DFT results

formula  case  functional  remark  Si-H bond length within the adsorbate [Å]
SiH4* on CsCl-structured RuSi(110), Ru/Si-terminated, precovered with 13.4 O nm⁻²  0.97 nm² cell  rev-vdW-DF2  the surface itself rearranges; the layer rearranges into a lower form than its reference; it may split as it lands; may include a further rebuilding of the surface  1.49